1. HfTiIr₆B (P4/nmm, No. 129): r2SCAN meta-GGA cell volume per atom 14.1 Å³/atom